Calculated properties

We ran r²SCAN on HSE06 geometries on Pt on Zn's site in wurtzite ZnO (P63mc) (charge -1, spin 1/2, about Cs symmetry, nucleus: Zn with 4 O at 1.96 to 1.97 Å, 5.02 Å from the atom with the most spin) and found that its quadrupole coupling eQVzz/h of ⁶⁷Zn is 0.92 MHz and its net spin on the atom (in its Voronoi cell) is 0.005 electrons.